YSc2InN4 (R-3m) / HSE06 hybrid DFT / calculated widest gap near the Fermi level 1.726 eV / calculated gap between filled and empty levels 1.726 eV
HfMoC (P3m1) / GGA-PBE / elastic constant C13 121.3 GPa / elastic constant C33 384.1 GPa / elastic constant C44 41.42 GPa